Computed values

crystal, case, functional, remark, ¹⁷O NMR quadrupolar coupling parameter C_Q [MHz], electric-field-gradient (EFG) asymmetry η
amorphous oxide with a metal composition of In:Ga:Zn = 2:1:2, "O atom (bonded to 1 In and 3 Zn; 3.97 Å from the defect) at an O vacancy holding one H (charge -1; as H on metal; the missing O was bonded to 3 In and 1 Ga; nearest metals Ga at 1.8 Å, In at 2.2 Å, In at 2.4 Å, In at 2.5 Å and Ga at 3.4 Å)", r²SCAN, "such values missed their lab check; a learned potential made the glass; it may ionize in a larger cell; metals trap two of the electrons, and in HSE06 such forms are almost never as stable as charge +1", 1.19, 0.83